compound	symmetry	system	theory	remark	result	expt.
Pt2VHf	#74	-	PET-OMAD-S (machine-learned potential)	-	E_form -0.59 eV atom⁻¹	-
GaIn2Te2Se	#164	+3% biaxial strain in the (11-20) plane	DFT-r2SCAN	doubtful	electronic density of states near the Fermi level (within about 0.2 eV) 0.418 states/eV per atom	-
HfZr2MoN4	Pmmm	-	DFT-r2SCAN	-	electronic density of states near the Fermi level (within about 0.2 eV) 0.354 states/eV per atom	-
CoTa4Si	#97	+0.8% uniaxial strain along [110]	DFT-HSE06	-	atomic volume 15.7 Å³ per atom	-
RbKCs2SeS	#24	-	GAM	-	E_form -0.87 eV atom⁻¹	-
HfBaAs2O8	#12	-	DFT-r2SCAN	doubtful	me* 0.50 m0	-
BeO	#136	+3% biaxial strain in the (110) plane	DFT-r2SCAN	-	low-frequency dielectric constant 7.3	unstrained BeO (P63mc): static permittivity 6.7 (at 10 GHz)
Ga6P3As2Sb	#115	-	GFN1-xTB (tight binding)	-	G_VRH 31.14 GPa; Young's modulus (Voigt–Reuss–Hill average) 80.20 GPa; C11 109.9 GPa; C12 31.74 GPa; C13 47.47 GPa; C33 93.20 GPa	-
ZrCu4S4	#121	+1.6% biaxial strain in the (110) plane	MACE-MPA-0 (machine-learned potential)	-	atomic volume 19.1 Å³ per atom	-
TiAuB	P-3m1	-	r2SCAN+rVV10	-	atomic volume 12.9 Å³ per atom	-
W2Nb3	#139	-	DFT-PBEsol	-	electronic density of states near the Fermi level (within about 0.2 eV) 0.784 states/eV per atom; G_VRH 71.13 GPa; Young's modulus (Voigt–Reuss–Hill average) 193.7 GPa; C11 376.3 GPa; C12 159.3 GPa; C13 164.9 GPa	-
InScYN3	#107	-	PET-OMat-S (machine-learned potential)	-	C44 110.9 GPa; polycrystalline Poisson's ratio ν (Hill average) 0.243; longitudinal acoustic velocity (polycrystalline average) 6.926 km s⁻¹; S-wave velocity of the polycrystalline material 4.037 km s⁻¹; θD^el 564.2 K	-